Calculated properties

Crystal  Space group  Functional  Result
BaCdPCl  R3m  r²SCAN  second-order elastic constant C13 8.87 GPa; second-order elastic constant C33 18.59 GPa; second-order elastic constant C44 1.35 GPa; Poisson's ratio (Voigt–Reuss–Hill average) 0.344
BaSrIn2  R3m  WC  second-order elastic constant C13 15.07 GPa; second-order elastic constant C33 23.59 GPa; second-order elastic constant C44 18.52 GPa; Poisson's ratio (Voigt–Reuss–Hill average) 0.274; polycrystalline longitudinal sound velocity 2.733 km/s; shear sound speed (polycrystalline) 1.524 km/s